Compound & Space group & Case & Theory & Median free path (heat carriers) [nm] & Median speed (heat carriers) [km/s] & Median lifetime (heat carriers) [ps] \\
\hline
NiFeO3 & R3 & at 600 K & r²SCAN+U & 19 & 3.8 & 4.5 \\
Sr₃Ag₂Fe₂O₅Se₂ & I4/mmm & T/K = 300 & r²SCAN & 1.5 & 2.5 & 0.66 \\
ordered Hg₀.₅Cd₀.₅S & R3m & T/K = 300 & r²SCAN+rVV10 & 7.4 & 1.4 & 4.9 \\
hexagonal FeGe & P6/mmm & T/K = 600 & r²SCAN & 6.8 & 2.7 & 2.6 \\
Tb₂O₂S & P3̄m1 & T/K = 600 & r²SCAN & 28 & 2.6 & 10 \\
LiMn₄O₈ & P2₁2₁2₁ & T/K = 600 & r²SCAN+U & 45 & 4.0 & 11 \\
TiFeRhAl & F-43m & at 600 K & r²SCAN & 21 & 3.4 & 7.6 \\
Aurivillius-phase CaBi₂Ta₂O₉ & Cmc2₁ & T/K = 300 & r²SCAN & 1.8 & 1.8 & 1.4 \\
TlTmSe₂ & R3̄m & T/K = 300 & r²SCAN+rVV10 & 10 & 1.5 & 7.3 \\
Na₂YbGeO₄ & I4̄2m & T/K = 600 & r²SCAN & 14 & 2.2 & 6.0 \\
Ca₆Se₅S & C2/m & T/K = 600 & r²SCAN+rVV10 & 25 & 2.7 & 9.0 \\
Cs₃Lu₂Cl₉ & R3̄c & T/K = 300 & r²SCAN+rVV10 & 11 & 1.4 & 6.0 \\
La₂OS₂ & P2₁/c & T/K = 600 & r²SCAN & 19 & 2.4 & 7.2 \\
half-Heusler MgAgSb & - & T/K = 300 & r²SCAN+rVV10 & 25 & 2.3 & 12 \\
CrBON & Pmc2₁ & T/K = 300 & r²SCAN & 24 & 4.4 & 5.3 \\
GaCrS₃ & Pnma & T/K = 600 & r²SCAN & 52 & 2.5 & 20 \\
YCuO3 & Pbcm & at 600 K & r²SCAN & 24 & 3.4 & 6.0 \\
jadeite (NaAlSi₂O₆) & C2/c & T/K = 300 & r²SCAN & 32 & 4.5 & 6.0 \\
Zn₂BeO₃ & Imm2 & T/K = 600 & r²SCAN & 28 & 3.3 & 7.3 \\
RuGa₃ & P4₂/mnm & T/K = 300 & r²SCAN & 55 & 2.5 & 18 \\
ZnRu₂O₆ & P321 & T/K = 600 & r²SCAN & 32 & 3.8 & 8.3 \\
ordered Ga₀.₅Al₀.₅N & P3m1 & T/K = 600 & r²SCAN & 150 & 4.7 & 31 \\
Ba₂CaIn₂As₄ & C2/m & T/K = 600 & r²SCAN+rVV10 & 12 & 1.9 & 5.4 \\
Rb₃SbS₃ & P2₁3 & T/K = 300 & r²SCAN+rVV10 & 13 & 1.4 & 6.6 \\
FeRh₂Se₄ & C2/m & T/K = 300 & r²SCAN & 13 & 2.3 & 5.6 \\
La₂MgPdO₆ & P2₁/c & T/K = 300 & r²SCAN & 56 & 3.0 & 17 \\
In₂AlN₃ & Cmc2₁ & T/K = 600 & r²SCAN & 160 & 3.3 & 45 \\
Y₂MoO₅ & Pnma & T/K = 600 & r²SCAN+U & 19 & 3.8 & 5.0 \\
ordered MgGe₀.₅Si₀.₅N₂ & Pmn2₁ & T/K = 600 & r²SCAN & 92 & 4.8 & 17 \\
Rb₂ZnGeSe₄ & I4̄2m & T/K = 600 & r²SCAN+rVV10 & 5.7 & 1.7 & 3.4 \\
Cu₃VSeS₃ & R3m & T/K = 300 & r²SCAN & 120 & 2.2 & 48 \\
Ba2VS3F2 & Pnma & at 300 K & r²SCAN & 34 & 2.1 & 14 \\